We ran r²SCAN on a Mn-on-Au substitution in cubic AuAl2 [Fm-3m, cubic] (chemical potentials bounded by the elemental phases or spontaneous vacancy formation, competing compounds not considered) (remark: not checked against measurements) and found that its dissolution energy of Mn from bulk Mn (Au-rich) is 2.02 eV and its dissolution energy of Mn from bulk Mn (Al-rich) is 0.57 eV.
We ran HSE06 on r2SCAN geometries on an extra nickel atom in CH2-bridged organosilicate glass (SiCOH) with a CH2 bridge fraction of 0.25 (+1 charge state, Fermi level at the middle of the gap, averaged over supercells using the most stable site in each) (remark: not checked against measurements; the glass is a bond-switching model) and found that its solution energy relative to a free nickel atom is -1.51 eV.
When an excess Ti atom in non-crystalline HfSiO4 (+2 charge state, Fermi level at the middle of the gap, averaged over supercells using the most stable site in each) is calculated with PBEsol on r2SCAN geometries (remark: not checked against measurements; a learned potential made the glass; this method may prefer other sites), the incorporation energy with respect to bulk Ti is -1.00 eV and the solution energy relative to a free titanium atom is -6.83 eV.
When a Cu-on-Si substitution in hexagonal Pd2Si [P-62m, hexagonal] (most stable of the symmetry-inequivalent sites) is calculated with PBEsol on r2SCAN geometries (remark: not checked against measurements), the heat of solution of copper (references: bulk Cu and bulk Si) is 2.04 eV.
When an excess In atom in non-crystalline Al2O3 (+2 charge state, Fermi level at the middle of the gap, averaged over supercells using the most stable site in each) is calculated with HSE06 on r2SCAN geometries (remark: not checked against measurements; a learned potential made the glass), the solution energy relative to a free indium atom is -0.32 eV.
When one Br atom captured by the Rh monovacancy in orthorhombic RhSi [Pnma, orthorhombic] (Br with 6 Si and 1 Rh neighbors, including Rh vacancy formation, chemical potentials from gaseous Br2 for Br and the pure element for Rh) is calculated with PBEsol on rescaled r2SCAN geometries (remark: not checked against measurements), the E_sol (no ZPE) is 4.79 eV and the E_sol incl. r2SCAN ZPE is 4.82 eV.
When a Ga-on-Ru substitution in cubic RuTi [Pm-3m, cubic] is calculated with optB86b-vdW on r2SCAN geometries (remark: not checked against measurements), the heat of solution of gallium (references: bulk Ga and bulk Ru) is 0.99 eV.
When a Pt-on-vanadium substitution in trigonal V2N [P-31m, trigonal] is calculated with PBEsol on r2SCAN geometries (remark: not checked against measurements), the heat of solution of platinum (references: bulk Pt and bulk V) is 3.20 eV.